crystal & symmetry & case & theory & remark & electron affinity [eV] \\
\hline
BaHAt & P4/nmm & (100) surface, 14.2-Å-thick slab & r²SCAN & - & 1.44 \\
Pb3Sn2S3Se2 & I4mm & (110) surface, 11.8-Å-thick slab & HSE06 & - & 2.98 \\
disodium diselenide (NaSe) & P63/mmc & (11-20) surface, 9.3-Å-thick slab & r²SCAN & - & 3.24 \\
barium zinc oxide (BaZnO2) & Pna21 & (110) surface, 9.6-Å-thick slab & r²SCAN+D3(BJ) & - & 0.93 \\
KTlCdSnTe4 & I222 & (010) surface, 8.4-Å-thick slab & HSE06 & - & 3.84 \\
stibnite diantimony trisulfide & - & sheet, 2L & LDA & - & 4.38 \\
MgZnTe2 & - & (110) film, thickness t ≈ 11 Å & r²SCAN & - & 3.17 \\
WTe2 & - & sheet & HISS+SOC & - & 3.64 \\
NaCdAs & Pnma & (001) surface, 8.0 Å film & HSE06 & - & 2.70 \\
CuCdAlS3 & Cm & (010) surface, 5.7-Å-thick slab & vdW-DF2 & - & 3.88 \\
Sn2HfSiO6 & R3 & sheet, 3 layers & HSE06 & doubtful & 2.06 \\
SnGe3Se3Te & R3m & (11-20) surface, 10.1-Å-thick slab & PBEsol & - & 4.21 \\
Mn2CoO6 & - & sheet & r²SCAN & - & 7.66 \\
CdZn4Te5 & Cm & (010) surface, 6.5-Å-thick slab & r²SCAN & - & 3.53 \\
AlPS4 & C2/m & sheet, 3 layers & LDA & - & 4.25 \\
Cs2TlVF6 & - & (110) film, thickness t ≈ 13 Å & r²SCAN & - & 3.13 \\